Simulation summary

formula	system	theory	remark	quadrupole coupling C_Q of ⁷¹Ga [MHz]	field-gradient asymmetry η
am-InGaZnO₄	Ga atom (bonded to 4 O; 3.92 Å from the defect) at an O vacancy holding two H (charge 0; as two H on metals; the missing O was bonded to 2 Ga and 1 Zn; nearest metals Ga at 1.9 Å, Zn at 2.1 Å, Ga at 2.5 Å, Ga at 3.1 Å and Zn at 3.4 Å)	r²SCAN	such values missed their lab check; a learned potential made the glass	-10.1	0.18